Calculated properties

When a C atom (in C9H15Pt; bonded to H, 2 C and Pt, and to Ru of the surface; C-C 1.46 to 1.48 Å, C-Pt 2.42 Å, C-surface Ru 2.24 Å; one of 2 alike) of the adsorbed product of the step Pt(MeCp)Me3 → C9H15Pt* + H* (Pt(MeCp)Me3 dissociates at a C-H bond of the ring's methyl) on clean Ru(0001) surface (at a coverage of 0.99/nm²) is calculated with r²SCAN ΔSCF on r²SCAN+rVV10 geometries (remark: its lab check passed, but had no case like this; the product may have lower forms), the core-level C 1s binding energy (from the Fermi level, calibrated to one measured line) is 284.64 eV.